DFT results

Al2O3, Ge migration by the interstitial mechanism, corundum, charge +4; RPA+ on r2SCAN's orbitals (remark: this method missed its lab check); activation energy for 3D migration 3.64 eV
BaSbO(BO3) [Pnma], beryllium dopant on a boron site (Be_B), in the growth that favours it most; r2SCAN with HSE06 band edges; formation energy with the Fermi level at midgap 0.84 eV
double perovskite Ba2TmNbO6, (100) facet, O termination above 2 Ba, from the bulk band edges; r2SCAN (remark: 4f levels left out); E_vac − E_CBM 0.69 eV
Nd2GeO5 [P21/c]; r2SCAN; cell volume per atom 14.5 Å3/atom
cesium chromate [Pnma], (101) facet, 2 O termination above Cs, from the bulk band edges; HSE06; E_vac − E_CBM 2.18 eV
Pd5ZnSe [P4/mmm], (100) facet, half a plane of Pd2Zn termination above Pd3Se; r2SCAN; surface relaxation Δz of the outer Pd atoms (relative to the slab center, outward positive) -0.11 Å; surface relaxation Δz of the outer Zn atoms (relative to the slab center, outward positive) -0.30 Å
BaSi2O2N2 [Pbcn], phosphorus dopant on a silicon site (P_Si); HSE06; (+/0) thermodynamic transition level above the valence band edge 4.40 eV; (+/0) thermodynamic transition level below the conduction band edge 0.03 eV
HgxRu1−xS (x = 0.933) [F-43m], random mixed crystal; r2SCAN+rVV10; E_form -0.16 eV atom⁻¹
stibnite antimony trisulfide, (201) facet, 2 Sb termination above 2 S, 2 S, S (out of SbS), Sb (out of SbS), Sb, half a plane of S and 2 S, from the bulk band edges; r2SCAN+rVV10; E_vac − E_CBM 4.30 eV
GaCrSnO6 [P42nm], (101) facet, O termination above GaO, from the bulk band edges; r2SCAN; E_vac − E_CBM 7.58 eV
Cu2MgSiTe3S [Cm], Li on Mg's site, in the growth that favours it most; r2SCAN+rVV10 with HSE06 band edges; defect formation energy at the valence band maximum (q = 0) 0.38 eV; defect formation energy at the valence band maximum (q = -1) 0.43 eV
Na2HfSi2O7 [P-1], hydrogen interstitial (H_i); HSE06; (+/−) thermodynamic transition level above the valence band edge 4.45 eV; (+/−) thermodynamic transition level below the conduction band edge 2.03 eV